1. Sr4Ca4Mg in I4/mmm: r2SCAN ρ × λ (worst axis) 23.0 ×10⁻¹⁶ Ω m²